{"compound": "Ni6PSn2", "space_group": "P-62m", "method": "LDA", "ΔH_f [eV/atom]": -0.3}
{"compound": "Hf₂S₆Zr", "space_group": "C2/m, no. 12", "method": "vdW-DF-C09", "ΔH_f [eV/atom]": -1.9}
{"compound": "C₃GePb₂SiSn", "space_group": "Pmm2, no. 25", "method": "LDA", "ΔH_f [eV/atom]": 0.9}
{"compound": "PdSeTe", "space_group": "P3m1, no. 156", "method": "PET-OMAD-S (machine-learned potential)", "ΔH_f [eV/atom]": -0.3}